DFT results

Cd3S2Te (1 0 0) surface [No. 44], 6.4 Å thick film by PBEsol => ionization potential 5.64 eV
CoPd3Si4 [Pm], Ni substituting for Co, 1 in 4 by r2SCAN => density of states within about 0.4 eV of the Fermi level 0.258 states/eV per atom